At the HSE06+D3 level, In3GaTeSe3 (Pm) shows an energy relative to the composition-weighted average of In3GaSe4 and In3GaTe4 in their R3m forms of 18.67 meV atom⁻¹.